crystal; space group; system; theory; remark; lowest optical phonon at the zone centre (negative if imaginary) [cm⁻¹]
WMoS2Se2; P3m1; -1.2% biaxial strain in the (0001) plane; SevenNet-l3i5+D3(BJ) (machine-learned potential); -; 17.97
PtS2; P-3m1; ε_biax = +1.6% in the (0001) plane; r2SCAN+D3(BJ)-ATM; doubtful: it relaxed to a cell whose proportions differ from the given one's by over 8%; 298.0
MgY2GeO6; P4/mmm; -; MACE-MPA-0 (machine-learned potential); -; -124.6
AuSbTe2; R-3m; -; MACE-MPA-0 (machine-learned potential); -; 51.14
LiAu2; P-3m1; ε_biax = +3.6% in the (0001) plane; SevenNet-l3i5 (machine-learned potential); -; 47.81
CrFeZn2; P4/mmm; -; PET-OMat-S (machine-learned potential); not the ground state; 164.0
Ga7P2As5; R3m; -; GFN1-xTB (tight binding); -; 30.94
ordered WGe0.5Si1.5; Cmmm; -; PBEsol; -; 121.2